Calculated properties

At the PET-OMat-S+D3(BJ) (machine-learned potential) level, monoclinic Ba2TcH7 (#8) shows a heat of formation of -0.44 eV per atom.

At the LDA level, monoclinic AlGaB2Sb3As (#6) (remark: doubtful: it includes the strain energy of another functional's geometry) shows a mixing energy relative to AlB3Sb3As and AlGa3Sb3As in the Pm structure of 36.05 meV/atom.